Calculated properties

Within PBEsol, Ba2 Mg2 O1 P2 in I4/mmm is found to have an elastic constant C33 of 64.85 GPa, an elastic constant C44 of 21.91 GPa, a Poisson's ratio (Hill average) of 0.207, a longitudinal speed of sound in a polycrystal of 4.582 km/s, a transverse speed of sound in a polycrystal of 2.784 km/s and an elastic Debye temperature of 327.2 K.
Within PBEsol, the strontium ruthenium gold silicide Sr$_{2}$RuAuSi$_{2}$ in P$\bar{4}$m2 is found to have an elastic constant C33 of 19.05 GPa, an elastic constant C44 of 32.04 GPa, a Drude plasma energy (mean over directions) of 2.892 eV, a Drude plasma energy (in the basal plane) of 2.800 eV, a Drude plasma energy (along c) of 3.066 eV and a resistivity times mean free path, ρλ (mean over directions) of 26.32 10⁻¹⁶ Ω m².
Within PBEsol, the La-Pd-Al compound LaPd$_{4}$Al$_{3}$ in R$\bar{3}$m is found to have an elastic constant C33 of 156.7 GPa, an elastic constant C44 of 39.35 GPa, a Poisson's ratio (Hill average) of 0.331, a longitudinal speed of sound in a polycrystal of 4.769 km/s, a transverse speed of sound in a polycrystal of 2.398 km/s and an elastic Debye temperature of 309.5 K.
As1 B1 In3 Sb3 in R3m was studied in PBEsol, where its elastic constant C33 equals 112.5 GPa, its elastic constant C44 equals 22.91 GPa, its Poisson's ratio (Hill average) equals 0.304, its Vickers hardness (empirical estimate) equals 3.545 GPa, its longitudinal speed of sound in a polycrystal equals 3.803 km/s and its transverse speed of sound in a polycrystal equals 2.019 km/s.